First-principles data

formula  space group  system  theory  remark  result
amorphous SiO2 with 4.1 OH per nm²  -  reaction Ru(acac)2(CO)2 → Ru(acac)2(CO)* + CO (Ru(acac)2(CO)2 = bis(acetylacetonato)dicarbonylruthenium) at a full inhibitor layer of bis(dimethylamino)dimethylsilane (bound by SiMe2(NMe2)2 + H* → SiC4H12N* + C2H7N; 2.1 per nm²), less one molecule per cell,, 1.45 nm² cell, gas at 10 Pa  transition-state theory on HSE06-D3(BJ)//r2SCAN+rVV10  not checked against measurements; an unconfirmed saddle; one patch of a glass that a learned potential made; the reference layer relaxed to a lower form; the slab has a lower form; with estimated vibrations  log10 of the rate constant of the reaction from the adsorbed state in s⁻¹ (250 °C) -10.7
HCl adsorbed on hydroxylated monoclinic HfO2(-111) with 2.3 × 10¹⁴ terminal and 2.3 × 10¹⁴ bridging OH per cm²  -  coverage 0.76 per nm², reacted: split into Cl (on Hf) and H (on O), 1 Cl-H bond opened  RPBE-D3//r2SCAN+rVV10  not checked against measurements; other products may be lower  reactive adsorption energy from the gas (negative if exothermic) -1.39 eV
H-covered Si(001)-2×1  -  band of the Si-H stretch of SiH2 bonded to two Si (4 modes per cell) at the reacting site before the step H* + H* → H2(g) (with one atom from each of two neighbouring top atoms that aren't dimerised (SiH-H and SiH-H); each site atom also has an outer H), 2.4 nm² cell  DFT-PBEsol  -  harmonic wavenumber (intensity-weighted mean) 2096 cm-1
IrO(CH2CHCH2)/Ir(111) adsorption system  -  -  rev-vdW-DF2  -  shortest bond from adsorbate Ir to surface Ir 2.46 Å; shortest bond from adsorbate C to surface Ir 2.13 Å; longest C-C bond length within the adsorbate 1.50 Å; Ir-C bond length within the adsorbate 2.08 Å; Ir-O bond length within the adsorbate 1.73 Å
gas-phase ion-pair dissociation e⁻ + PbCl4 → PbCl3⁺ + Cl⁻ + e⁻  -  -  ωB97M-V//ωB97X-D3(BJ)  not checked against measurements  thermochemical threshold energy at 0 K 8.23 eV
2H-WS2:V (P63/mmc, [V] = 3.7×10²⁰ cm⁻³, 2% of W sites)  -  layered bulk crystal, periodic neutral dopants, pristine r2SCAN+rVV10 cell, no SOC  r2SCAN on r2SCAN+rVV10 geometries  not checked against measurements  Fermi level below the valence band edge (undoped host with as many holes in rigid bands) 0.268 eV; density of states at the Fermi level (undoped host with as many holes in rigid bands) 2.1e+21 per eV per cm³
non-crystalline In–Ga–Zn oxide with [In]:[Ga]:[Zn] = 10:1:1  -  O atom (neighbours In at 2.14 Å (which has 6 O), Zn at 2.15 Å (5 O), In at 2.17 Å (6 O), In at 2.18 Å (4 O); 2.97 Å from the defect) at an O vacancy holding one H (charge 0; as H on metal; the missing O was bonded to 4 In; nearest metals In at 1.9 Å, In at 2.3 Å, Zn at 2.6 Å, In at 2.8 Å and In at 2.9 Å)  DFT (r2SCAN)  a learned potential made the glass; it may ionize in a larger cell; this form is never the stable one in HSE06  net s spin on the atom (in its PAW sphere) 0.005 electrons; net p spin on the atom (in its PAW sphere) 0.058 electrons
polar orthorhombic (Pca21) ZrO2 with Gd on 6.25% of the cation sites and compensating vacancies on 1.56% of the O sites  -  (111) film at -1% biaxial strain, one quasi-random Zr30Gd2O63 cell, lowest unconstrained path found for polarization reversal in 32 formula units  r2SCAN+rVV10  4f levels left out  volume per cation site (at the transition state) 34.08 Å³; calculated band gap (at the transition state) 4.28 eV
aqueous half-reaction [MoO2Cl2(OH)(H2O)]⁻ + H⁺ + e⁻ ⇌ [MoOCl2(OH)2(H2O)]⁻  -  -  LC-ωPBE-D3(BJ)/SMD//B3LYP-D4 with no outer waters  the same calculation in ωB97M-V/SMD missed its lab check; the method's mean absolute error on like measurements is 0.44 V  standard reduction potential vs SHE 0.57 V
second intermediate in the aqueous cleavage of the Si-H bond of Si(SiH3)(OH)2-H (a cluster model of silicon) by OH⁻  -  3 further explicit waters, etchant at 1 mol/L, associative path; at this point: with the bond broken and a new group on the center  B3LYP-D4/C-PCM  -  Si-H distance (bond to the leaving group) 3.538 Å
Mo1 N1  Pnma  diffusion of interstitial Ag, axes b < c < a  HSE06 on r2SCAN geometries  not checked against measurements; the perfect host can distort, which makes this less sure; a hybrid on so coarse a k-mesh is unreliable in a metal  migration barrier (along [010]) 2.54 eV
La,Ga-codoped polar orthorhombic (Pca2_1) ZrO2 with La on 3.12% and Ga on 3.12% of the cation sites and compensating vacancies on 1.56% of the O sites  -  0 GPa, Zr30LaGaO63 quasirandom supercell, single configuration  DFT (LDA)  not checked against measurements  lattice constant a 5.216 Å; lattice constant b 5.007 Å; lattice constant c 5.050 Å
the aqueous cleavage of the Si-N bond of Si(NH2)(OH)2-NH2 (a cluster model of silicon nitride) by OH⁻  -  3 further explicit waters, etchant at 1 mol/L, associative path  LC-ωPBE-D3(BJ)/SMD//B3LYP-D4  this method missed its lab check  Gibbs energy of the third intermediate relative to the separated reactants (adduct, 25 °C) 8.1 kJ/mol; Gibbs energy of the fourth transition state relative to the separated reactants (H transfer, 25 °C) 27.5 kJ/mol; Gibbs energy of the fourth intermediate relative to the separated reactants (adduct, 25 °C) 15.5 kJ/mol; Gibbs energy of the fifth intermediate relative to the separated reactants (adduct, 25 °C) 13.2 kJ/mol; Gibbs energy of the product complex relative to the separated reactants (25 °C) -43.5 kJ/mol
amorphous InGaZnO4  -  O atom (neighbours Ga at 1.94 Å (which has 4 O), Zn at 1.98 Å (5 O), In at 2.16 Å (6 O), In at 2.17 Å (6 O); 2.43 Å from the defect) at interstitial H (charge -1; as H on metal; nearest metals Ga at 1.6 Å, Zn at 1.8 Å, Ga at 2.9 Å, In at 3.0 Å and Ga at 3.2 Å)  LAK ΔSCF on r2SCAN geometries  not checked against measurements; a learned potential made the glass; usually not the lowest form at this charge; without the cell's charged background, about 0.2 eV higher per unit of positive charge  core-level O 1s binding-energy shift (relative to its element's mean in the defect-free film) -0.13 eV
Si(110) surface covered with adsorbed hydrogen  -  reaction H* + H* → H2(g) (recombinative desorption) at two bonded surface atoms (Si-H and Ge-H), surface cell area 1.25 nm²  HSE06-D3(BJ)//r2SCAN+rVV10 with a CCSD(T) cluster correction  not checked against measurements; other bonds change too; the surface rearranged as it relaxed  reaction energy (to the separated products) 1.88 eV; reaction energy (to the adsorbed products, before desorption) 1.82 eV; desorption energy of the gaseous product 0.07 eV
a single C adatom on bare MgO(100)  -  -  r2SCAN+rVV10  -  distance to the nearest O atom (at the easiest hop's saddle) 1.89 Å; height above the clean surface's outermost atom (at the easiest hop's saddle) 1.24 Å; Bader charge (at the easiest hop's saddle) -0.56 e; magnitude of its Hirshfeld spin moment (at the easiest hop's saddle) 0.00 μB
Ta  Im-3m  hydrogen atoms inserted at random interstitial positions, c = 3.0/100 per lattice site  r2SCAN on PBEsol geometries  -  density of states at the Fermi level 1.2 states/(eV atom)
shorted FeCAP made of (001)-oriented Pca21 Hf0.5Zr0.5O2 and (111)-oriented, titanium-terminated TiN electrodes  -  6-cation-layer ordered-alloy film, NaCl-type TiN coherently strained to it, single domain, atomically abrupt interfaces, cubic fluorite as the polarization reference  LDA on r2SCAN+rVV10 geometries  the same calculation in HSE06 missed its lab check; the film is so thin that its interfaces distort its middle; the film became distorted at an interface  electron barrier (interface that the polarization points away from) 0.63 eV; electron barrier (interface that the polarization points toward) 0.34 eV; hole barrier (interface that the polarization points away from) 3.27 eV; hole barrier (interface that the polarization points toward) 3.57 eV
non-crystalline In–Ga–Zn oxide with [In]:[Ga]:[Zn] = 1:1:2  -  In atom (with a share of the trapped electrons; neighbours O at 2.09, 2.12 and 2.28 Å; nearest metal Zn at 2.53 Å; 2.9 Å from the defect) at interstitial H (charge -1; as a hydroxyl; nearest metals Zn at 2.6 Å, Zn at 2.6 Å, Ga at 2.6 Å, Ga at 2.6 Å and In at 2.9 Å)  DFT (r2SCAN)  such values missed their lab check, which had only other elements; a learned potential made the glass; metals trap two of the electrons, and in HSE06 such forms are almost never as stable as charge +1; includes a lasting rearrangement of the glass  quadrupole coupling C_Q of ¹¹⁵In -393 MHz; field-gradient asymmetry η 0.84
SiH2I adsorbed on Si-terminated tetragonal MoSi2(112) precovered with 12.1 O per nm²  -  1.24 nm² cell  RPBE//rev-vdW-DF2  the same calculation in rev-vdW-DF2 missed its lab check on clean surfaces; the surface itself rearranges; the layer has a lower arrangement that the search missed; may include a further rebuilding of the surface  formation energy (against SiH4(g), HI(g) and H2(g)) -0.35 eV; change in adsorption energy from the clean surface (positive if weaker) 0.78 eV
atomic P on the Si-terminated CoSi2(111) surface  -  2.0 P atoms/nm², most stable site  rev-vdW-DF2  -  vibrational frequency of P in the fixed host (lowest of three modes) 175 cm⁻¹; vibrational frequency of P in the fixed host (middle of three modes) 178 cm⁻¹; vibrational frequency of P in the fixed host (highest of three modes) 299 cm⁻¹
Hf-alloyed anatase TiO2 with 3 Hf on the Ti sublattice per 8 formula units  -  one special quasirandom structure, stress-free, space group P2  r2SCAN+rVV10  not checked against measurements  share of O in the valence band edge 0.97; share of Ti in the conduction band edge 0.96
amorphous Al2O3 surface with an OH density of 7.2 nm⁻²  -  reaction O-[C4H12NSi]* + AlMe2(OiPr) → O-AlMe(OiPr)* + [C4H12NSi]Me (AlMe2(OiPr) = isopropoxodimethylaluminium) at a full inhibitor layer of bis(dimethylamino)dimethylsilane (bound by SiMe2(NMe2)2 + H* → SiC4H12N* + C2H7N; 1.8 per nm²), less one molecule per cell,, 1.11 nm² surface unit cell  ωB97M-V//r2SCAN+rVV10  not checked against measurements; one patch of a glass that a learned potential made; other bonds change too; the slab has a lower form  reaction energy (from the separated reactants to the adsorbed products) -2.02 eV; reaction energy (from the separated reactants to the separated products) -1.00 eV
O vacancy in amorphous In–Ga–Zn–O with a cation ratio In:Ga:Zn of 4:2:3  -  -  DD-PBE0 + transition-state theory with r2SCAN prefactors  a learned potential made the glass; not checked against measurements  standard deviation over samples of the activation energy of the defect's diffusivity (charge +2, 100 to 400 °C) 0.22 eV